ordered ZrGe<sub>0.5</sub>Si<sub>0.5</sub>O<sub>4</sub> in I-4 by rigid-ion Morse (force field) -> atomic volume 10.2 Å³/atom